DFT results

Within PBEsol, lithium bismuthate [R-3c, No. 167] is found to have a Hill-averaged shear modulus GH of 64.95 GPa, a VRH Young's modulus of 164.2 GPa, an elastic stiffness constant C11 of 206.5 GPa, an elastic stiffness constant C12 of 75.08 GPa and an elastic stiffness constant C13 of 79.19 GPa.
Within PET-MAD-S 1.6 (machine-learned potential), hexagonal NiSe [P63/mmc] (-1% biaxial strain in the (11-20) plane) is found to have a ΔE vs. the undeformed cell of 1.058 meV atom⁻¹ and a mean biaxial stress (tension positive) of -1.194 GPa.
Within PBE, Ba2ZrTiO6 [Fm-3m] is found to have an average volume per atom of 14.1 Å³/atom.
Within MACE-MPA-0 (machine-learned potential), SnReS3Te [P3m1, No. 156] (remark: doubtful: it includes the strain energy of another functional's geometry) is found to have a formation energy from the elements of -0.10 eV per atom.
IrPtSi2 [P21/m, No. 11] (-1% biaxial strain in the (010) plane) was studied in r2SCAN, where its calculated band gap equals 0.00 eV.
LaLuScAlO6 [R3] was studied in r2SCAN, where its me* equals 0.77 mₑ.
Within MACE-MPA-0 (machine-learned potential), L21 ZrCu2Al is found to have a bulk modulus K of 135 GPa.
Within PBEsol, AuGaO3 [C2/c, No. 15] is found to have a theoretical density of 8.741 g/cc, an average nearest-neighbor distance of 1.980 angstrom, a unit-cell parameter a of 3.949 angstrom, a lattice parameter b of 10.41 angstrom, a unit-cell edge length c of 6.040 angstrom and a β (conventional cell) of 105.7 deg.